Calculated properties

transition-state theory on ωB97M-V//r2SCAN+rVV10 with a CCSD(T) cluster correction predicts that the etch step (*Si)2(*SiH)SiH + H2O(g) + NH3(g) → (*Si)2(*SiH)Si(OH) + H2(g) + NH3(g) (H2O replacing H, with NH3 as the proton's relay) on mono-H-terminated Si(100)-(2×1) (one H bonded to each dimer atom) (1.18 nm² surface cell) (remark: r2SCAN+rVV10 missed its lab check on barriers; the saddle may be that of another motion) has a log10(k/s⁻¹) from the adsorbed state at 25 °C of -5.9, a log10(k/s⁻¹) from the adsorbed state at 250 °C of 1.1 and a log10(k/s⁻¹) from the adsorbed state at 600 °C of 4.7.